First-principles data

DFT (r2SCAN) run on KO3Br [R3m], (11-20) surface, 8.9 Å film finished: E_vac − E_CBM = 2.28 eV